Ga3ZnAg4La2 (P-4m2), neutral antisite Zn on the Ag sublattice (site 2 of 3), 30-atom cell, μi = μi(pure element); GGA-PBEsol; formation energy: -0.21 eV
HfAu2Al (P63/mmc), (10-10) surface, 3.8 Å film; r2SCAN+SOC (remark: doubtful: it includes the strain energy of another functional's geometry); surface energy: 1.87 J/m2
B2 CoZr (110) surface, 13.3 Å thick layer; EAM (force field) (remark: not the ground state); surface energy: 1.99 J/m2
Ni2Ir3La (P6/mmm), neutral antisite La on the Ni sublattice, 36-atom cell, μi = μi(pure element); HSE06 (remark: doubtful: it includes the strain energy of another functional's geometry); formation energy: 1.71 eV
Ag2Pd5Te (I4mm); r²SCAN; density of states within about 0.4 eV of the Fermi level: 0.421 states/eV per atom
NbBiBa2O6 (C2/m), Sn-for-Bi substitution, 1 in every 4 substituted; mBEEF (remark: doubtful: it includes the strain energy of another functional's geometry); substitution energy: 0.01 eV
W7Ti (Im-3m), Hf-for-Ti substitution, 1 in every 4 substituted; r2SCAN+SOC (remark: doubtful: it includes the strain energy of another functional's geometry); substitution energy: 0.63 eV
Cd5STe4 (100) surface (I-4m2), 9.0 Å thick layer; r²SCAN; electron affinity: 3.91 eV